DFT results

Calculations on V_Sr^× (12-fold site) in Pd4Sb4Sr3 in #71 (33-atom cell, from the pure elements) with PBEsol yield an energy of formation of 3.71 eV.